SnFe₂CdAg₄O₈ (P1); HSE06; theoretical least direct gap 1.43 eV
ZrNbMoMn3 (P63mc); r2SCAN; density 7.77 g/cm³; energy above competing phases 67 meV/atom; cohesive energy 4.64 eV/atom; states at Fermi level 0.86 per eV per atom
WIn₃O₆ (Pm); r2SCAN; density 6.42 g/cm³; energy above competing phases 36 meV/atom; cohesive energy 5.05 eV/atom; states at Fermi level 0.06 per eV per atom
FeS2 (I-42d); r²SCAN+rVV10 (remark: the magnetic order is undecided); net moment 0.00 μB/atom
PtScGe₂As₅ (P1̄); r²SCAN+rVV10; energy of formation -0.53 eV/atom
Cs₄CNI₃ (Cm); HSE06; theoretical band gap 4.88 eV
CoNb2N3 (P-62m), double counting: fixed, bands: pbesol, kelvin: 600; PBEsol+DMFT at 600 K with a fixed double counting, paramagnetic; paramagnet's gap by DMFT 0.0 eV; mass enhancement by DMFT 2.20; electronic heat capacity coefficient γ by DMFT, per formula unit 16.9 mJ/(mol K²); paramagnet's largest lasting local moment along one axis by DMFT 0.90 μB; largest instantaneous local moment along one axis by DMFT 1.74 μB
Ir₃BSb (P2₁/m); r²SCAN+rVV10; density 15.38 g/cm³; energy above competing phases 137 meV/atom; cohesive energy 6.48 eV/atom; states at Fermi level 0.47 per eV per atom
IrIn₂O₅ (C2/c); r2SCAN; theoretical least direct gap 0.51 eV
Sr3ScInSb4 (Pmn21); HSE06; net moment 0.00 μB/atom
BiCd2AuS4 (Cmmm); r2SCAN; shear modulus 19 GPa; Young's modulus 52 GPa
W₂SnHfZn₂O₁₂ (Pnc2); r²SCANh; theoretical least direct gap 4.58 eV; theoretical band gap with spin-orbit coupling 4.53 eV; density 8.06 g/cm³; energy above competing phases 22 meV/atom